Relaxed structures from a DFT study of these cases:
- an O vacancy with added 2 H near the interface of monoclinic HfO2(001) on amorphous SiO2
- an O vacancy near the interface of monoclinic HfO2(001) on amorphous SiO2

They can include metastable forms and reference structures, such as a clean host or a free molecule. Learned potentials proposed many of the starting structures, and made any amorphous part.

A periodic cell (H2Hf50O177Si39, charge +4), relaxed in r2SCAN:
268
Lattice="11.4649 0 0 0.1224 11.5557 0 0 0 26.6217" pbc="T T T"
O 10.52 1.795 0.107
O 0.51 4.074 0.063
O 2.89 8.638 0.122
O 7.925 8.798 0.089
O 3.481 11.335 0.085
O 1.161 6.745 0.181
O 6.187 4.147 0.283
O 2.818 2.295 0.518
O 9.611 5.298 0.48
O 0.584 9.307 0.499
O 7.464 0.236 0.631
Hf 5.662 11.388 0.702
O 5.404 6.951 0.805
Hf 9.988 8.985 0.971
Hf 3.482 6.768 1.055
Hf 0.804 2.216 1.214
Hf 7.794 4.463 1.249
Hf 9.168 0.756 1.404
Hf 4.735 3.175 1.387
Hf 0.117 5.56 1.575
Hf 2.418 10.099 1.562
Hf 6.813 7.955 1.66
O 1.206 0.297 1.78
O 8.308 2.642 1.787
O 3.616 4.856 1.764
O 5.849 9.694 1.874
O 10.636 7.332 1.995
O 5.486 1.419 2.349
O 10.15 10.656 2.404
O 0.922 3.757 2.548
O 7.753 6.139 2.459
O 3.297 8.34 2.594
O 10.822 1.725 2.731
O 8.605 8.644 2.706
O 6.306 3.991 2.813
O 1.713 6.267 2.78
O 3.881 10.95 2.776
O 10.322 5.087 3.207
O 8.163 0.532 3.286
O 3.57 2.826 3.253
O 1.271 9.72 3.299
O 5.908 7.561 3.502
Hf 7.147 2.256 3.68
Hf 2.623 4.585 3.696
Hf 9.492 6.95 3.701
Hf 0.34 11.534 3.659
Hf 4.849 9.322 3.756
Hf 3.976 1.024 4.041
Hf 10.867 3.322 4.146
Hf 8.675 10.272 4.093
Hf 6.327 5.657 4.16
Hf 1.776 7.907 4.15
O 1.946 0.762 4.418
O 6.659 10.023 4.449
O 8.858 3.021 4.487
O 4.326 5.381 4.46
O 11.232 7.542 4.561
O 5.871 1.282 5.036
O 1.318 3.591 5.11
O 8.228 5.902 5.11
O 10.564 10.513 5.059
O 3.658 8.218 5.176
O 11.152 1.442 5.33
O 6.601 3.749 5.38
O 2.06 6.036 5.403
O 8.944 8.36 5.361
O 4.368 10.682 5.368
O 8.291 11.265 5.933
O 3.606 1.981 5.951
O 10.503 4.357 5.957
O 1.385 8.891 6.005
O 5.965 6.545 6.061
Hf 1.598 1.698 6.287
Hf 8.483 4.036 6.329
Hf 10.847 8.594 6.341
Hf 6.29 10.94 6.292
Hf 3.942 6.328 6.351
Hf 9.913 0.399 6.699
Hf 5.338 2.719 6.71
Hf 0.772 5.022 6.772
Hf 7.704 7.324 6.774
Hf 3.132 9.622 6.771
O 2.101 11.372 7.042
O 8.978 2.223 7.125
O 4.343 4.489 7.123
O 6.693 9.086 7.09
O 11.311 6.812 7.231
O 6.225 1.02 7.662
O 1.669 3.323 7.727
O 10.898 10.253 7.667
O 8.577 5.633 7.768
O 4.003 7.904 7.786
O 4.784 10.498 7.946
O 0.102 1.276 7.95
O 7.02 3.613 7.992
O 2.439 5.89 8.036
O 9.358 8.179 8.012
O 8.843 0.086 8.511
O 4.354 2.432 8.597
O 11.181 4.683 8.66
O 6.676 7.023 8.709
O 2.107 9.296 8.725
Hf 7.92 1.867 8.896
Hf 3.33 4.147 8.943
Hf 5.675 8.785 8.932
Hf 1.096 11.097 8.885
Hf 10.232 6.485 9.046
Hf 4.717 0.57 9.287
Hf 9.383 9.835 9.311
Hf 0.163 2.847 9.374
Hf 7.116 5.181 9.415
Hf 2.476 7.426 9.407
O 2.708 0.338 9.602
O 7.401 9.572 9.679
O 9.642 2.419 9.897
O 5.073 4.918 9.85
O 0.487 7.162 9.937
O 11.275 10.074 10.242
O 6.606 0.847 10.261
O 2.072 3.068 10.315
O 8.974 5.362 10.396
O 0.47 0.952 10.54
O 7.331 3.297 10.546
O 4.366 7.741 10.457
O 5.176 10.214 10.509
O 2.759 5.551 10.636
O 9.568 7.948 10.709
O 8.984 10.976 11.099
O 4.338 1.484 11.171
O 11.298 3.737 11.329
Hf 2.331 1.128 11.534
O 6.7 6.087 11.548
O 2.083 8.461 11.502
Hf 9.225 3.634 11.608
Hf 4.716 5.89 11.615
Hf 7.093 10.51 11.552
Hf 11.33 8.397 11.671
Hf 10.602 0.077 11.849
Hf 6.144 2.203 11.802
Hf 1.646 4.409 11.975
Hf 4.062 9.428 11.99
O 2.836 10.87 12.085
O 7.394 8.762 12.342
Hf 8.331 7.064 12.38
O 4.96 3.839 12.472
O 1.636 7.429 12.461
O 9.636 1.669 12.846
O 10.88 9.937 12.758
O 7.208 0.676 12.878
O 2.571 2.818 12.957
O 7.621 3.087 13.076
O 9.453 4.984 13.063
O 10.431 7.232 13.148
O 5.416 10.553 13.077
O 0.722 0.661 13.164
O 3.198 5.474 13.19
O 4.141 7.722 13.155
O 0.649 5.296 13.401
Si 4.048 3.084 13.62
O 4.815 1.601 13.725
Si 8.234 1.704 13.685
Si 2.804 6.963 13.67
Si 10.645 5.744 13.859
Si 5.015 0.029 14.305
O 1.5 9.841 14.304
O 8.12 6.957 14.368
Si 0.765 11.319 14.51
O 3.823 11.058 15.025
O 4.102 3.742 15.058
O 2.144 7.395 15.061
O 10.714 11.093 15.092
O 8.165 1.592 15.297
O 6.142 0.065 15.432
O 10.608 5.44 15.44
Si 1.478 8.802 15.561
O 8.842 9.193 15.619
O 1.468 0.428 15.759
Si 8.308 7.656 15.797
O 11.392 8.686 15.978
Si 10.25 9.862 16.061
Si 6.895 1.213 16.283
Si 2.848 11.106 16.313
O 5.969 2.533 16.5
O 6.866 7.573 16.532
Si 4.673 3.501 16.552
O 4.488 8.457 16.564
O 2.307 9.608 16.721
O 9.269 6.958 16.92
Si 10.495 5.898 16.992
O 5.022 4.971 17.152
O 3.443 2.897 17.398
Si 5.796 8.332 17.433
O 0.448 6.549 17.46
O 3.424 0.263 17.564
O 10.151 10.422 17.553
O 7.225 0.557 17.712
O 10.205 4.73 18.101
O 6.489 9.579 18.146
Si 3.061 1.645 18.348
O 2.891 6.134 18.327
Si 4.417 5.704 18.455
O 1.501 1.661 18.711
O 5.454 7.116 18.717
Si 1.362 6.443 18.793
Si 7.061 10.949 18.827
Si 10.069 10.642 19.146
O 10.707 0.451 19.526
O 8.486 10.671 19.542
O 4.026 1.75 19.622
Si 10.787 4.466 19.623
H 4.666 4.905 19.643
O 1.411 7.828 19.587
O 0.727 5.285 19.727
Si 0.387 1.525 19.891
O 10.802 9.425 19.918
O 5.896 11.314 19.877
O 11.087 2.936 19.994
O 7.281 5.803 20.215
Si 6.285 7.068 20.25
H 6.937 8.361 20.39
Si 0.791 8.993 20.49
O 1.85 10.229 20.465
Si 4.83 0.812 20.663
O 9.717 4.996 20.724
O 1.183 1.091 21.255
O 5.114 6.824 21.332
O 5.889 1.756 21.425
Si 8.272 5.188 21.382
O 3.684 0.096 21.585
Si 2.204 11.328 21.62
O 7.648 3.782 21.944
O 5.082 4.192 21.917
O 0.627 8.514 22.033
Si 6.213 3.075 22.273
Si 4.916 5.697 22.49
O 8.29 6.338 22.556
O 1.723 10.669 23.048
O 3.487 5.849 23.168
Si 0.791 9.355 23.4
O 6.011 5.864 23.667
O 6.084 2.56 23.822
Si 7.392 6.641 23.888
O 10.802 9.766 23.968
O 7.058 8.181 24.225
O 10.159 0.661 24.326
O 11.186 2.976 24.422
O 1.729 4.57 24.402
O 8.295 10.384 24.484
O 3.591 1.466 24.589
Si 3.204 5.146 24.6
O 1.398 8.424 24.58
O 10.75 5.516 24.738
Si 9.824 10.732 24.784
Si 4.878 2.465 24.877
O 4.203 3.928 24.981
Si 0.316 4.331 25.065
Si 11.106 1.59 25.196
O 8.157 6.023 25.179
Si 7.274 9.402 25.276
O 1.162 1.095 25.662
Si 9.673 6.205 25.719
O 5.965 10.221 25.72
O 3.364 6.195 25.782
Si 2.796 1.108 25.96
O 10.127 7.714 25.989
Si 1.405 8.234 26.17
O 5.293 1.849 26.35
O 9.947 10.74 26.423

A periodic cell (H2Hf50O177Si39), relaxed in r2SCAN:
268
Lattice="11.4649 0 0 0.1224 11.5557 0 0 0 26.6217" pbc="T T T"
O 0.57 4.082 0.047
O 10.505 1.847 0.094
O 2.898 8.651 0.084
O 7.957 8.857 0.132
O 3.467 11.319 0.085
O 1.204 6.729 0.204
O 6.12 4.16 0.287
O 2.784 2.291 0.501
O 0.596 9.304 0.502
O 7.462 0.272 0.595
O 9.676 5.265 0.581
O 5.489 7.012 0.75
Hf 5.692 11.41 0.663
Hf 3.575 6.783 0.925
Hf 10.008 9.017 0.979
Hf 0.787 2.236 1.221
Hf 7.734 4.506 1.22
Hf 9.128 0.799 1.394
Hf 4.711 3.188 1.369
Hf 0.154 5.584 1.591
Hf 2.417 10.099 1.55
O 3.605 4.907 1.737
Hf 6.835 8.002 1.69
O 1.2 0.317 1.774
O 8.303 2.703 1.79
O 5.857 9.743 1.882
O 10.65 7.359 2.005
O 5.47 1.448 2.341
O 10.134 10.698 2.395
O 0.922 3.772 2.545
O 7.758 6.169 2.461
O 3.299 8.354 2.56
O 10.818 1.752 2.738
O 8.629 8.674 2.728
O 6.296 4.032 2.812
O 1.68 6.276 2.837
O 3.853 10.969 2.786
O 3.547 2.86 3.227
O 8.142 0.568 3.271
O 10.359 5.131 3.258
O 1.252 9.74 3.268
O 5.898 7.59 3.499
Hf 0.22 0.008 3.654
Hf 7.148 2.308 3.675
Hf 2.627 4.627 3.702
Hf 9.509 6.975 3.716
Hf 4.841 9.36 3.748
Hf 3.978 1.061 4.026
Hf 1.781 7.939 4.13
Hf 8.675 10.314 4.095
Hf 10.867 3.359 4.16
Hf 6.328 5.694 4.172
O 1.941 0.795 4.411
O 8.858 3.047 4.5
O 4.329 5.401 4.472
O 6.661 10.042 4.452
O 11.236 7.572 4.567
O 5.871 1.326 5.024
O 10.555 10.56 5.044
O 1.319 3.644 5.106
O 8.231 5.935 5.118
O 3.656 8.258 5.157
O 11.157 1.476 5.343
O 6.604 3.79 5.384
O 2.071 6.086 5.423
O 8.956 8.396 5.376
O 4.381 10.734 5.35
O 3.602 2.051 5.907
O 1.371 8.983 5.923
O 8.287 11.311 5.923
O 10.505 4.378 5.973
O 5.965 6.594 6.055
Hf 1.598 1.744 6.292
Hf 8.484 4.061 6.35
Hf 10.857 8.629 6.346
Hf 6.286 10.97 6.297
Hf 3.935 6.363 6.381
Hf 9.911 0.425 6.714
Hf 5.324 2.756 6.717
Hf 3.114 9.662 6.746
Hf 0.781 5.069 6.793
Hf 7.708 7.354 6.79
O 2.147 11.457 7.049
O 8.973 2.242 7.132
O 4.366 4.536 7.138
O 6.717 9.13 7.096
O 11.318 6.86 7.232
O 10.887 10.285 7.646
O 6.216 1.056 7.655
O 1.661 3.357 7.723
O 8.583 5.657 7.775
O 4.009 7.963 7.765
O 4.786 10.529 7.937
O 0.105 1.298 7.961
O 7.021 3.633 7.997
O 2.45 5.926 8.044
O 9.356 8.202 8.034
O 8.829 0.09 8.521
O 2.015 9.31 8.512
O 4.287 2.438 8.552
O 11.167 4.715 8.637
O 6.675 7.043 8.686
Hf 7.915 1.881 8.909
Hf 5.671 8.815 8.944
Hf 1.098 11.124 8.89
Hf 3.322 4.215 8.98
Hf 10.236 6.522 9.071
Hf 4.704 0.603 9.294
Hf 0.168 2.898 9.388
Hf 7.108 5.214 9.438
Hf 9.384 9.841 9.358
Hf 2.497 7.563 9.455
O 2.709 0.263 9.689
O 7.394 9.549 9.722
O 5.098 4.902 9.85
O 9.642 2.446 9.875
O 0.53 7.12 9.915
O 11.263 10.141 10.207
O 6.592 0.849 10.254
O 2.036 3.176 10.329
O 8.972 5.393 10.417
O 4.431 7.739 10.39
O 7.337 3.3 10.545
O 5.136 10.235 10.515
O 0.469 1.004 10.566
O 2.829 5.603 10.634
O 9.693 7.932 10.724
O 4.323 1.607 11.1
O 2.11 8.853 11.111
O 8.967 10.967 11.138
O 11.258 3.865 11.278
O 6.716 6.121 11.504
Hf 2.321 1.225 11.563
Hf 9.219 3.628 11.607
Hf 4.711 5.925 11.618
Hf 7.059 10.467 11.605
Hf 0.114 8.261 11.71
Hf 6.133 2.203 11.804
Hf 10.751 11.546 11.837
Hf 3.852 9.478 11.906
Hf 1.559 4.593 12.051
Hf 8.414 7.027 12.356
O 7.527 8.761 12.363
O 3.015 11.148 12.374
O 5.016 3.863 12.473
O 1.462 6.872 12.55
O 10.993 9.841 12.71
O 9.635 1.661 12.807
O 7.206 0.673 12.885
O 2.558 2.906 12.909
O 4.003 7.724 13.004
O 7.605 3.078 13.068
O 9.367 4.931 13.107
O 5.451 10.526 13.082
O 0.682 0.656 13.173
O 10.48 7.079 13.175
O 3.293 5.397 13.256
Si 4.028 3.154 13.585
Si 2.713 6.885 13.575
O 4.765 1.62 13.668
Si 8.244 1.706 13.66
O 0.485 4.798 13.682
Si 10.591 5.597 13.958
Si 5.014 0.047 14.255
O 8.029 6.9 14.32
O 1.581 9.796 14.256
Si 0.81 11.262 14.474
O 4.068 3.704 15.066
O 2.274 7.367 15.054
O 3.917 10.994 15.088
O 10.764 10.997 15.062
O 8.195 1.658 15.284
O 6.133 0.213 15.397
Si 1.567 8.751 15.513
O 8.903 9.086 15.526
O 10.4 5.425 15.563
O 1.509 0.364 15.731
Si 8.131 7.65 15.724
O 11.474 8.584 15.886
Si 10.308 9.726 15.976
Si 6.896 1.335 16.254
O 6.642 7.875 16.297
Si 2.881 11.051 16.311
O 6 2.672 16.517
Si 4.63 3.553 16.566
O 2.396 9.533 16.677
O 8.878 6.86 16.959
O 4.851 5.039 17.147
Si 10.145 5.87 17.097
O 3.437 2.837 17.381
O 10.21 10.239 17.49
O 3.398 0.204 17.601
O 7.238 0.694 17.697
O 11.435 6.664 17.669
O 4.492 7.655 17.68
Si 5.996 8.266 17.711
O 2.475 5.995 17.945
O 6.232 9.856 17.86
Si 4.08 6.129 18.092
O 9.935 4.679 18.229
Si 3.039 1.608 18.333
O 1.467 1.606 18.671
Si 1.126 6.358 18.744
Si 7.002 11.005 18.699
O 6.651 7.579 19.016
Si 10.031 10.492 19.059
O 10.688 0.294 19.446
O 8.427 10.556 19.358
H 4.444 5.822 19.469
O 3.973 1.731 19.633
Si 10.687 4.332 19.662
O 0.643 5.112 19.657
O 1.36 7.653 19.67
Si 0.336 1.399 19.816
O 10.97 2.77 19.907
O 10.74 9.297 19.903
O 5.935 11.357 19.862
O 1.798 10.101 20.44
O 7.503 5.694 20.518
Si 0.728 8.872 20.497
Si 4.803 0.786 20.645
Si 6.785 7.149 20.55
O 9.855 4.791 20.979
O 1.134 0.973 21.186
H 7.554 8.174 21.261
O 5.386 6.9 21.382
O 3.652 0.002 21.515
O 5.816 1.726 21.467
Si 2.174 11.225 21.564
Si 8.418 5.006 21.657
O 5.221 4.224 21.867
O 7.74 3.586 22.114
O 0.546 8.458 22.057
Si 6.221 3.026 22.313
Si 5.043 5.731 22.45
O 8.466 6.086 22.895
O 1.721 10.594 23.011
O 3.569 5.844 23.053
Si 0.754 9.319 23.409
O 6.043 5.811 23.735
O 6.019 2.515 23.848
O 10.789 9.805 23.962
Si 7.424 6.536 24.076
O 10.131 0.7 24.328
O 1.692 4.781 24.341
O 7.153 8.107 24.31
O 11.311 2.967 24.404
Si 3.229 5.215 24.517
O 8.291 10.385 24.491
O 3.515 1.43 24.568
O 1.349 8.389 24.59
O 10.659 5.447 24.784
Si 9.815 10.761 24.803
Si 4.786 2.445 24.87
O 4.103 3.898 24.9
Si 0.349 4.362 25.063
Si 11.113 1.601 25.199
Si 7.292 9.393 25.308
O 8.085 5.96 25.458
O 1.132 1.028 25.671
O 3.499 6.257 25.669
O 5.954 10.179 25.708
Si 9.671 6.171 25.83
Si 2.765 1.082 25.968
O 10.116 7.687 26.019
Si 1.402 8.213 26.19
O 5.212 1.834 26.334
O 9.983 10.766 26.42

A periodic cell (H2Hf50O177Si39), relaxed in r2SCAN:
268
Lattice="11.4649 0 0 0.1224 11.5557 0 0 0 26.6217" pbc="T T T"
O 10.51 1.832 0.13
O 0.497 4.098 0.08
O 2.895 8.664 0.116
O 7.916 8.826 0.09
O 3.465 11.361 0.083
O 1.169 6.757 0.198
O 6.202 4.195 0.319
O 2.804 2.334 0.504
O 9.58 5.343 0.452
O 0.592 9.325 0.531
O 7.47 0.249 0.633
Hf 5.69 11.425 0.692
O 5.445 7.021 0.774
Hf 3.537 6.792 0.987
Hf 9.994 9.022 0.972
Hf 0.799 2.243 1.241
Hf 7.797 4.492 1.282
Hf 9.137 0.786 1.422
Hf 4.758 3.21 1.381
Hf 0.128 5.603 1.583
Hf 2.423 10.12 1.566
Hf 6.819 7.997 1.684
O 1.212 0.33 1.787
O 8.329 2.68 1.83
O 3.632 4.901 1.759
O 5.855 9.739 1.885
O 10.617 7.353 1.989
O 5.484 1.456 2.345
O 10.146 10.689 2.408
O 7.751 6.175 2.482
O 0.922 3.785 2.557
O 3.299 8.361 2.585
O 8.617 8.678 2.719
O 10.833 1.75 2.759
O 6.306 4.017 2.844
O 1.689 6.28 2.803
O 3.872 10.978 2.786
O 3.556 2.856 3.232
O 10.31 5.108 3.206
O 8.153 0.556 3.3
O 1.266 9.747 3.285
O 5.896 7.586 3.511
Hf 0.223 0.006 3.675
Hf 7.155 2.293 3.707
Hf 2.627 4.618 3.705
Hf 9.49 6.975 3.716
Hf 4.845 9.355 3.764
Hf 3.98 1.062 4.041
Hf 1.783 7.935 4.143
Hf 8.678 10.3 4.112
Hf 10.87 3.356 4.17
Hf 6.325 5.69 4.192
O 1.949 0.786 4.425
O 8.866 3.035 4.517
O 4.329 5.389 4.484
O 6.664 10.036 4.46
O 11.233 7.56 4.554
O 5.873 1.311 5.038
O 1.324 3.632 5.115
O 8.233 5.926 5.129
O 10.563 10.548 5.062
O 3.66 8.245 5.175
O 11.163 1.468 5.361
O 6.613 3.773 5.407
O 2.068 6.075 5.413
O 8.955 8.384 5.373
O 4.381 10.723 5.36
O 3.606 2.038 5.923
O 1.371 8.962 5.934
O 8.293 11.287 5.945
O 10.507 4.38 5.967
O 5.965 6.575 6.073
Hf 1.604 1.724 6.313
Hf 6.289 10.95 6.314
Hf 8.49 4.043 6.368
Hf 3.932 6.344 6.393
Hf 10.857 8.61 6.354
Hf 9.919 0.404 6.736
Hf 5.331 2.737 6.74
Hf 0.788 5.049 6.805
Hf 7.714 7.336 6.805
Hf 3.118 9.645 6.765
O 8.982 2.225 7.143
O 6.711 9.104 7.099
O 2.151 11.438 7.065
O 4.371 4.516 7.151
O 11.315 6.835 7.225
O 6.221 1.033 7.667
O 1.669 3.332 7.738
O 10.897 10.258 7.67
O 8.588 5.635 7.786
O 4.016 7.938 7.786
O 4.789 10.507 7.945
O 0.112 1.27 7.99
O 7.029 3.61 8.02
O 2.451 5.903 8.04
O 9.361 8.184 8.028
O 8.845 0.073 8.534
O 2.025 9.291 8.525
O 4.295 2.413 8.575
O 11.174 4.687 8.642
O 6.689 7.02 8.705
Hf 7.925 1.855 8.925
Hf 1.105 11.1 8.921
Hf 3.324 4.188 8.99
Hf 5.68 8.79 8.957
Hf 10.236 6.499 9.073
Hf 4.702 0.572 9.315
Hf 0.172 2.871 9.413
Hf 9.409 9.819 9.381
Hf 7.114 5.188 9.46
Hf 2.505 7.538 9.47
O 2.71 0.244 9.709
O 7.411 9.54 9.706
O 9.644 2.435 9.882
O 5.107 4.871 9.862
O 0.534 7.106 9.893
O 11.294 10.102 10.246
O 6.599 0.817 10.26
O 2.044 3.142 10.353
O 8.978 5.367 10.432
O 4.448 7.699 10.422
O 5.142 10.196 10.514
O 0.472 0.972 10.622
O 7.343 3.266 10.573
O 2.837 5.567 10.623
O 9.69 7.912 10.703
O 4.334 1.549 11.134
O 2.13 8.813 11.119
O 8.995 10.954 11.144
O 11.255 3.843 11.284
O 6.719 6.08 11.535
Hf 2.326 1.171 11.613
Hf 9.222 3.6 11.626
Hf 4.712 5.882 11.632
Hf 7.077 10.447 11.592
Hf 0.122 8.243 11.699
Hf 6.149 2.153 11.823
Hf 3.879 9.417 11.933
Hf 10.78 11.493 11.925
Hf 1.574 4.547 12.049
O 7.522 8.729 12.338
Hf 8.421 7.012 12.365
O 3.03 11.082 12.38
O 5.018 3.795 12.467
O 1.458 6.805 12.5
O 10.904 9.758 12.736
O 9.665 1.628 12.826
O 7.23 0.627 12.884
O 2.565 2.859 12.946
O 7.618 3.023 13.105
O 9.343 4.909 13.13
O 10.491 7.033 13.108
O 3.973 7.681 13.058
O 5.482 10.489 13.053
O 3.283 5.351 13.245
O 0.745 0.556 13.262
Si 4.049 3.08 13.593
Si 2.669 6.827 13.575
O 4.738 1.533 13.718
Si 8.269 1.644 13.666
O 0.478 4.74 13.669
Si 10.606 5.58 13.917
O 1.52 9.641 14.246
Si 5.099 11.488 14.276
O 8.077 6.967 14.355
Si 0.954 11.187 14.606
O 4.219 3.729 15.031
O 2.116 7.221 15.041
O 3.94 10.735 15.05
O 10.849 11.005 15.144
O 8.235 1.515 15.284
O 6.104 0.116 15.421
O 10.441 5.514 15.521
Si 1.368 8.601 15.496
O 8.76 9.239 15.586
O 1.744 0.089 15.847
Si 8.118 7.733 15.753
O 11.238 8.481 15.769
Si 10.243 9.76 15.996
Si 6.939 1.203 16.25
O 6.569 7.833 16.289
O 6.11 2.582 16.516
Si 4.739 3.444 16.518
Si 3.14 10.562 16.486
O 2.068 9.305 16.756
Si 10.274 6.009 17.034
O 8.976 6.995 16.97
O 4.429 9.345 17.056
O 3.527 2.688 17.245
O 4.963 4.921 17.18
Si 5.753 8.633 17.407
O 10.176 10.207 17.546
O 0.211 6.685 17.56
O 3.422 0.029 17.705
O 7.281 0.545 17.685
O 10.061 4.784 18.118
Si 3.098 1.502 18.25
O 2.775 6.171 18.162
O 6.824 9.505 18.229
Si 4.314 5.774 18.377
O 1.556 1.73 18.644
O 5.367 7.183 18.615
Si 1.273 6.463 18.755
Si 7.186 10.967 18.838
Si 10.152 10.605 19.097
O 10.84 0.409 19.361
O 4.054 1.722 19.541
Si 10.73 4.452 19.579
H 4.491 5.046 19.623
O 8.61 10.801 19.587
O 0.693 5.239 19.652
O 1.429 7.76 19.675
Si 0.438 1.534 19.789
O 11.051 2.907 19.908
O 5.969 11.305 19.851
O 10.846 9.422 19.961
O 7.229 5.808 20.138
Si 6.209 7.069 20.146
H 6.87 8.344 20.35
Si 0.829 8.973 20.525
O 1.901 10.194 20.467
Si 4.862 0.808 20.589
O 9.684 4.974 20.716
O 1.211 1.086 21.171
Si 8.222 5.22 21.326
O 5.064 6.82 21.261
O 5.897 1.78 21.357
O 3.719 0.101 21.533
Si 2.236 11.336 21.581
O 7.606 3.821 21.919
O 5.051 4.201 21.884
O 0.66 8.528 22.076
Si 6.18 3.086 22.24
Si 4.89 5.715 22.445
O 8.252 6.399 22.465
O 1.747 10.709 23.025
O 3.466 5.853 23.133
Si 0.806 9.407 23.423
O 6.006 5.911 23.596
O 6.047 2.535 23.773
Si 7.388 6.693 23.832
O 10.812 9.848 23.939
O 7.052 8.222 24.204
O 10.127 0.716 24.347
O 11.186 3.011 24.442
O 1.752 4.579 24.429
O 8.299 10.405 24.491
O 3.55 1.489 24.574
Si 3.228 5.178 24.598
O 1.388 8.482 24.613
O 10.78 5.556 24.741
Si 9.822 10.771 24.805
Si 4.854 2.466 24.861
O 4.232 3.947 24.932
Si 0.332 4.365 25.087
O 8.192 6.057 25.079
Si 11.091 1.627 25.223
Si 7.262 9.432 25.285
O 1.144 1.109 25.661
O 3.444 6.243 25.731
Si 9.678 6.253 25.7
O 5.944 10.238 25.704
Si 2.783 1.134 25.965
O 10.126 7.76 25.973
Si 1.398 8.246 26.206
O 5.276 1.864 26.327
O 9.981 10.764 26.423
